compound; space group; case; method; result
RbCr5S8; C2/m; -; PBEsol+SOC; "highest spin magnetic moment among all atomic sites 2.914 μ_B; magnitude of the largest atomic orbital magnetic moment 0.022 μ_B"
NiCuAl2; P4/mmm; +1% biaxial strain in the (001) plane; DFT-PBEsol; "density of states within about 0.2 eV of the Fermi energy 0.241 states/eV per atom; mean Fermi velocity ⟨vF⟩ 9.006 10⁵ m/s; total energy per atom referenced to zero strain 1.035 meV per atom"
Ba2HgAs2; Cmc21; -2.4% biaxial strain in the (001) plane, other dimensions held; DFT-HSE06; "⟨dNN⟩ 2.931 angstrom; shortest Ba–neighbor distance in the first coordination shell 3.164 angstrom; first-shell Ba bond distance (max.) 3.443 angstrom"
Ca2NiSi3; P-62m; -; PET-OMat-S (machine-learned potential); "arithmetic mean of the Voigt and Reuss shear moduli 25.28 GPa; aggregate Young's modulus Y (VRH) 66.31 GPa; C11 79.68 GPa; C12 42.86 GPa; C13 36.47 GPa; C33 153.1 GPa"
CsInMo2O8; P-3m1; -; RS-DDH; computed VBM–CBM gap 7.44 eV
Ta3VCo2; Fmm2; +1.5% uniaxial strain along [001]; DFT-r2SCAN; computed VBM–CBM gap 0.00 eV
CrNi3; Pmmm; -; PET-OMat-S (machine-learned potential); V/N 10.9 Å^3/atom
Ti2Se3; R-3m; +2% uniaxial strain along [11-20]; r2SCAN+rVV10; V/N 20.7 Å^3/atom
CaBPO5; P3221; -; MACE-MPA-0 (machine-learned potential); enthalpy of formation -2.82 eV/atom
Fe2Li6CuAg; Cm; -; DFT (LDA); magnetic moment 0.49 μ_B/atom
Zn7CuO8; P4/mmm; -; DFT-PBEsol; enthalpy of formation -1.24 eV/atom
Mg2Cd3S3Se2; Imm2; +1% uniaxial strain along [001]; TASK; computed VBM–CBM gap 2.92 eV